| Compound | Space group | Method | Result |
|---|---|---|---|
| hexagonal ordered MoSe0.5S1.5 | P-6m2 | r2SCAN+rVV10 | mean phonon frequency (Mo) 243 cm-1; mean phonon frequency (Se) 198 cm-1; mean phonon frequency (S) 316 cm-1 |
| Hf2TeS6 | C2/m | r2SCAN+rVV10 | mean phonon frequency (Hf) 106 cm-1; mean phonon frequency (Te) 112 cm-1; mean phonon frequency (S) 243 cm-1 |
| hexagonal perovskite Ba3ErRu2O9 | - | DFT-r2SCAN | mean phonon frequency (Ba) 92 cm-1; mean phonon frequency (Er) 151 cm-1; mean phonon frequency (Ru) 268 cm-1; mean phonon frequency (O) 385 cm-1 |
| InNbO4 | C2/m | DFT-r2SCAN | mean phonon frequency (In) 178 cm-1; mean phonon frequency (Nb) 265 cm-1; mean phonon frequency (O) 430 cm-1 |
| Y2MnF8 | C2/m | r2SCAN+U | mean phonon frequency (Y) 197 cm-1; mean phonon frequency (Mn) 159 cm-1; mean phonon frequency (F) 296 cm-1 |
| Sn4SeS3 | Pm | r2SCAN+rVV10 | mean phonon frequency (Sn) 93 cm-1; mean phonon frequency (Se) 127 cm-1; mean phonon frequency (S) 203 cm-1 |
| Y2NiPdO6 | P21/c | r2SCAN+U | mean phonon frequency (Y) 180 cm-1; mean phonon frequency (Ni) 232 cm-1; mean phonon frequency (Pd) 266 cm-1; mean phonon frequency (O) 429 cm-1 |
| tetragonal Ba9Ge4O | I4/m | DFT-r2SCAN | mean phonon frequency (Ba) 69 cm-1; mean phonon frequency (Ge) 103 cm-1; mean phonon frequency (O) 222 cm-1 |